Calculated properties

compound  space group  case  functional  result
La2CoPtGe4  Amm2  -  HSE06  electronic DOS in a window of about ±0.2 eV centered on the Fermi energy 0.358 states/eV per atom
monoclinic Y2O3  C2/m  (001) facet, t_film = 14.0 Å  HISS  IP 3.58 eV
Ba8Bi5Se  I-4  -  r2SCAN+SOC  electronic DOS in a window of about ±0.4 eV centered on the Fermi energy 0.473 states/eV per atom
Fe2CoNi3  P-3m1  -  EAM (force field)  arithmetic mean of the Voigt and Reuss shear moduli 58.81 GPa; isotropic Young's modulus in the Voigt–Reuss–Hill (VRH) scheme 156.6 GPa; C11 276.9 GPa; C12 111.3 GPa; C13 78.84 GPa; C33 299.3 GPa